crystal & space group & case & functional & result \\
\hline
L12 SnPd$_3$ & Pm-3m & -1.5% biaxial strain in the (111) plane & SG4 & strain-induced change in total energy 7.437 meV/atom; ⟨σ$_∥$⟩ (tension positive) -5.274 GPa \\
Ti$_4$As$_5$ & I4/m & - & DFT-PBEsol & softest optical mode frequency at q = 0 (negative if unstable) 96.13 cm-1 \\
PbCdTeO$_6$ & P312 & - & DFT-r2SCAN & softest optical mode frequency at q = 0 (negative if unstable) 69.56 cm-1 \\
SnMg$_2$SiP$_4$ & I-4 & - & DFT-r2SCAN & calculated energy band gap 2.0 eV \\